DFT results

Q: What does r²SCAN+rVV10 give for one bromine atom on suspended monolayer 1H-WS2 with a single top-side sulfur vacancy (remark: barely checked against measurements)?
A: The relative stability vs an adatom on the pristine sheet at the deepest site (negative = more stable) is -1.63 eV.